Simulation summary

With CCSD(T)//ωB97X-D3(BJ), we obtain for the dissociative (e,2e) reaction of gas-phase AlH(OSiH3) leading to neutral Al(OSiH3) and the H⁺ ion (remark: not checked against measurements) an Eth (thermochemical, 0 K) of 15.01 eV.
Calculations on gaseous Zn(OEt)2 (name: diethoxozinc) with ωB97X-D3(BJ) yield a centre-to-ligand Zn–O distance of 1.771 angstrom and a θ(O–Zn–O) of 175 deg.